Calculated properties

| Crystal | System | Theory | Remark | Proportion of sites with a stable charge of +1 [%] |
|---|---|---|---|---|
| V_O containing one H in amorphous Ga_1Sn_2Zn_4O_x | sample of 6 electron-trapping sites, Fermi energy at the conduction band edge | HSE06 (relaxed in HSE06) | a learned potential made the glass; not checked against measurements | 100 |
| a-In-Sc-O (In:Sc = 5:1) containing an H_i defect | sample of 12 electron-trapping sites, Fermi energy at the conduction band edge | HISS | a learned potential made the glass; not checked against measurements | 100 |
| single H substituting for one O in amorphous In–Ta oxide of composition In:Ta = 5:1 | sample of 6 electron-trapping sites, Fermi energy at the conduction band edge | HISS | a learned potential made the glass; not checked against measurements; single trapped electrons weren't searched, and may be lower in hybrids | 100 |
| a-In-Sn-O (In:Sn = 9:1) containing an H_i defect | sample of 16 electron-trapping sites, Fermi energy at the conduction band edge | HSE06 (relaxed in HSE06) | a learned potential made the glass; not checked against measurements | 100 |
| a-Sn-Zn-O (Sn:Zn = 2:1) containing an H_i defect | sample of 12 electron-trapping sites, Fermi energy at the conduction band edge | DFT-HSE06 | a learned potential made the glass; not checked against measurements | 100 |